Computed values

bare Pt(111) substrate, ordered monolayer of the carboxylic acid C13H26O2 (R-COOH → RCOO* + ½ H2, R = dodecyl) | rev-vdW-DF2 (remark: this kind of calculation missed its lab check) | packing density with the lowest energy per molecule (out of 3.75, 4.28 and 5): 4.28 molecules/nm²
non-crystalline LaAlO3, reaction La-O + HBr → La-Br + H-O of one molecule with one La-O bond, at one 2.36 Å bond picked as typical, with the attacked La bonded to 8 O, and the leaving O to 4 La at angles of 106°, 106° and 112° to the bond | PBE0-D3(BJ) on r²SCAN+rVV10 geometries (remark: a learned potential made the glass) | theoretical gap of the cell at Γ (before the molecule comes): 5.87 eV
bilayer of α-In2Se3-type Al2Se3 (fourfold side down) on α-In2Se3-type Al2Se3 (fourfold side up) in AcBbA CbBaC stacking, sites lettered from the bottom, anions in capitals | r²SCAN+rVV10 (remark: not checked against measurements) | valence band maximum relative to the vacuum above (at 0.24 of the way from Γ to M): -6.853 eV | share of the valence band maximum on layer 1 from the bottom: 50 % | share of the valence band maximum on layer 2 from the bottom: 50 % | conduction band minimum relative to the vacuum above (at M): -4.940 eV | share of the conduction band minimum on layer 1 from the bottom: 50 % | share of the conduction band minimum on layer 2 from the bottom: 50 %
Rh [Fm-3m], cleavage fracture along a (111) sheet of H_i defects, 5.33 H per nm² or 1 per 3 primitive cells of the plane, neutral cell, cut between atomic planes 2.19 Å apart, with H on the relaxed surface after cleaving | r²SCAN (remark: r2SCAN probably overstates the clean faces' magnetism) | Bader charge of H: -0.18 e | shortest H-Rh distance: 1.841 Å | height of H above the outermost host atom: 0.95 Å | magnetic moment of H: 0.00 μB
added carbon atom in amorphous Ta50N32O18, in one cell, at the most stable site, with nearby atoms Ta 2.18, Ta 2.19, Ta 2.21, Ta 2.27, Ta 2.27, Ta 2.35 Å away, without zero-point energy | PBEsol on rescaled r²SCAN geometries (remark: not checked against measurements; a cell of the glass isn't fully settled; a most stable site has a host atom moved to another place, and a lower one may have been missed; a learned potential made the glass) | solution energy at the most stable site (per atom, from diamond): -1.15 eV
SiO2(101) (α-cristobalite, 4.9 single silanols/nm²), band of the skeletal bend at C bonded to O and Ru (mixed with the skeletal bend at Ru bonded to seven C and O; skeletal bend at CH bonded to two C and Ru; the highest in wavenumber of 3 such; 2 modes per cell) at the reacting site after the step O-H* + RuCpEt(CO)2 → O-Ru(C5H5)(CO)2* + C2H6, 1.6 nm² cell | rev-vdW-DF2 (remark: such values missed their lab check in r2SCAN+rVV10; the product may have lower forms) | harmonic wavenumber (intensity-weighted mean): 559 cm-1
reaction Si2H6* → 2 SiH3* on Ni-terminated δ-Ni2Si(100) (axes b < a < c) precovered with 2.9 PF3 per nm², 1.05 nm² cell | RPBE//rev-vdW-DF2 (remark: the barrier may be too high, as the path starts above the reactants' lowest state; the saddle has no imaginary mode on a rigid slab; the layer rearranges into a higher form than its reference, and a lower one may exist; the barrier may be too low, as DFT didn't follow the whole path; the clean surface was searched harder than the layer; an earlier saddle may be higher) | energy of the transition state less that on the clean surface, both relative to the gas: 0.76 eV
unpassivated (110) face of rutile-structured SnO2, ordered monolayer of the phosphonic acid C12H27O3P (R-PO(OH)2 → RPO3H* + H*, R = dodecyl, H* on a surface anion), 4.66 molecules per nm², 2 per cell | optB88-vdW on rev-vdW-DF2 geometries (remark: this kind of calculation missed its lab check; sensitive to the slab's thickness; such changes were mostly too negative; not every molecule is bonded to the surface) | change in work function on coating (the step in the vacuum level, with no band bending): -2.09 eV
interstitial H in amorphous In-Hf oxide (In:Hf = 5:1), mean over sites | HSE06 (relaxed in HSE06) (remark: a learned potential made the glass; not checked against measurements; some of its traps are shallow in r2SCAN, and may ionise in a larger cell) | energy as a hydroxyl beside two trapped electrons less that as a hydride (charge -1): -0.47 eV
Ga vacancy near the SiO2 interface on both polar faces of Al0.25Ga0.75N, 0.8 Å into the Al0.25Ga0.75N from interface 1, the metal face, (0001), of Al0.25Ga0.75N against SiO2, at a site bonded to 3 N + 1 O | TASK (remark: one site in one model; a metastable level in HSE06; includes a wider rearrangement of the stack; the same calculation in HSE06 missed its lab check) | transition level above valence band of Al0.25Ga0.75N (+1/0): 1.79 eV
monolayer of MgCl2 stacked on an identically oriented SnS2 monolayer in the AbC BcA arrangement, sites lettered from the bottom, anions in capitals, strained to a common lattice | LDA (remark: not checked against measurements) | energy relative to AbC AbC stacking: 1.15 meV per unit cell | interlayer spacing between the facing atomic planes: 2.984 Å | electrostatic potential step (vacuum above minus below): 108.9 mV | interlayer shear mode of rigid layers: 18.9 cm-1 | interlayer breathing mode of rigid layers: 38.2 cm-1
an O vacancy near the interface of amorphous HfO2 on amorphous SiO2, 5.5 Å into the amorphous SiO2 from interface 1 | HISS (remark: one site in one model; the same calculation in HSE06 missed its lab check) | transition level above valence band of amorphous HfO2 (+2/0): 1.93 eV
non-crystalline GeO2, one NH3 molecule, at one cell's bottleneck, in a ring of 9 Ge and 9 O atoms, centred 2.01 Å from the nearest atom of the undisturbed glass, closest contact H to O 2.07 Å, at the transition state | r²SCAN+rVV10 (remark: a learned potential made the glass; a lower path may be missing) | harmonic wavenumber of the guest with the glass held still (7th highest mode): 620 cm-1 | harmonic wavenumber of the guest with the glass held still (8th highest mode): 550 cm-1 | harmonic wavenumber of the guest with the glass held still (9th highest mode): 350 cm-1 | harmonic wavenumber of the guest with the glass held still (10th highest mode): 200 cm-1 | harmonic wavenumber of the guest with the glass held still (11th highest mode): 190 cm-1
amorphous In-Zn-O with In:Zn = 2:1, In atom (bonded to 6 O; 3.72 Å from the defect) at interstitial H (charge -1; as H on metal; nearest metals In at 1.9 Å, In at 2.0 Å, Zn at 2.9 Å, In at 3.1 Å and In at 3.1 Å) | r²SCAN (remark: not checked against measurements; a learned potential made the glass; usually not the lowest form at this charge; without the cell's charged background, about 0.2 eV higher per unit of positive charge; with the core hole its sign may differ) | initial-state In 1s binding-energy shift (relative to its element's mean in the defect-free film): 0.05 eV | initial-state In 1s binding-energy shift (relative to the same atom without the defect): 0.11 eV
Ta→Ir substitution (Ta in place of Ir) at the Σ3 (112)[1-10] symmetric tilt GB in CsCl-structure IrAl, one solute atom per 0.88 nm² | GGA-PBEsol (remark: not checked against measurements) | Rice-Wang change in the work of separation per solute atom (negative if embrittling) (solute left where the cleavage finds it): -0.32 eV
Sn(NMe2)4 adsorbed on bare wurtzite ZnO(10-10), coverage 0.75 per nm², intact | rev-vdW-DF2//r²SCAN+rVV10 (remark: not checked against measurements) | adsorption energy (negative if bound): -3.04 eV